Compound, Space group, Method, Elastic-constant Debye temperature T_D [K]
Rb2Li4PSb, Pmm2, PBEsol+D4, 234.2